## Se3 Te1 Y2 (P-4m2)
PBEsol results
lowest optical phonon at the zone centre (negative if imaginary): 67.45 cm⁻¹

## Cd1 In4 O8 Zn1 (R3m)
LDA results
remark: doubtful: it includes the strain energy of another functional's geometry
energy of formation: -1.77 eV per atom

## Cu1 Ni1 Rh1 (P3m1)
r²SCAN results
volume: 12.2 Å³ per atom

## Al1 Ga2 P1 Sb2 (P3m1), +2% (10-10) biaxial strain
r²SCAN results
remark: without LO-TO splitting
top optical phonon: 337 cm⁻¹